Task: estimate the DFT-r2SCAN result for the SiO2/4H-SiC(11-20) interface with one nearby Si atom replaced by C (6.8 Å into the 4H-SiC from interface 1, at a site bonded to 4 C) (remark: one site in one model; shallow levels aren't counted).
Answer: charge state stable throughout the bandgap of 4H-SiC 0.00 e